Simulation summary

the reaction TiCpCl3* → TiCl3* + (Cp)* on Al-terminated γ-TiAl(110) precovered with 3.7 CH3CH(CH2)CH3 per nm², 1.37 nm² cell by harmonic transition-state theory on r2SCAN+rVV10//rev-vdW-DF2 (remark: the same calculation in rev-vdW-DF2 missed its lab check on clean surfaces' barriers; the surface itself rearranges; the layer rearranges into a higher form than its reference, and a lower one may exist; may include a further rebuilding of the surface; no saddle, and the path may rise further; the slab's lower magnetic state isn't used; may be too fast, as any rise to the separated fragments isn't counted) → log10 of the rate constant of the forward reaction in s⁻¹ at 200 °C -5.5, log10 of the rate constant of the forward reaction in s⁻¹ at 300 °C -2.5, log10 of the rate constant of the forward reaction in s⁻¹ at 400 °C -0.3, log10(reaction probability per collision from the gas) at 300 °C, site blocking by the layer ignored -15.3
substitutional Mn on Sc sites at the Al3Sc(111)/TiN(111) interface (Ti-terminated TiN), 0.87 nm² of interface per solute atom, surface cell ratio 1:4, relative rotation 0°, residual TiN strain -3.4% / -3.4% by r²SCAN (remark: this method missed its lab check; an idealized interface, with no sites tried inside the TiN; the conductor would break within itself first) → ΔW_sep per solute atom (Rice-Wang), solute on the Al3Sc fracture surface, negative for embrittlement 0.33 eV, change in interfacial work of separation ΔW_sep per area, solute on the Al3Sc side after fracture 0.06 J/m2
HCOOH(ad) → COOH(ad) + H(ad) on Cp/Mo(321) (Cp precoverage 2.4 × 10¹⁴ cm⁻²), lateral cell area: 1.67 nm² by r2SCAN+rVV10//rev-vdW-DF2 (remark: the same calculation in rev-vdW-DF2 missed its lab check on clean surfaces' barriers; the layer has a lower arrangement that the search missed; the barrier may be far too high, as the path may not begin at the reactant's lowest pose) → activation energy from the adsorbed reactant 0.67 eV, reverse activation energy relative to the separately adsorbed products 1.03 eV
MgZnO2 (Pmc21) with Ge on 6.25% of the Zn sites (1.3×10²¹ cm⁻³), ordered alloy, periodic array of neutral dopants, at the undoped r2SCAN lattice, site symmetry m, no spin-orbit coupling by TASK on r2SCAN geometries (remark: not checked against measurements; another form is close in energy, and other methods may prefer it) → calculated average energy of the Ge s in-gap band measured from the valence-band maximum 1.67 eV, calculated lowest energy of the Ge-derived s level in the gap, relative to the valence band maximum 1.64 eV, calculated upper edge of the Ge s impurity band in the gap, above the VBM 1.71 eV, electron filling of the in-gap Ge s impurity band 100 %, Ge s gap level, fraction on Ge 26 %